Compound, Space group, System, Functional, Work function [eV]
BSi2As, I-42d, "(110) surface, 5.4 Å film", LAK, 4.58
tetragonal Sr2As, #139, "(100) facet, 11.9 Å film", BEEF-vdW, 2.71
rhombohedral Pd2PtGe4, #166, "(11-20) facet, 5.9 Å film", r²SCAN, 4.71
tetragonal ZnMg4Sr5, #123, "(101) facet, 8.0 Å film", r²SCAN, 2.90
tetragonal ZnCu4La5, #123, "(101) facet, 10.6 Å film", GGA-PBEsol, 3.14
tetragonal Ag2AuMg3, #123, "(110) facet, 9.3 Å film", HSE, 4.04
Cu2Sb2S5, -, "Ti substituting for Sb in a sheet, 1 in 8", r²SCAN+D3(BJ)-ATM, 6.02
hexagonal SnTi2N, #194, "(11-20) facet, 4.7 Å film", DFT-LDA, 3.55